[r2SCAN+U] MnO5V2 in P1: ΔH_f = -2.38 eV atom⁻¹
[r2SCAN+rVV10] BiI2La2 in P-3m1: ΔH_f = -1.53 eV atom⁻¹